Computed values

r2SCANh run on EuCdGeS4 [Ama2] finished: E_f = -1.2 eV/atom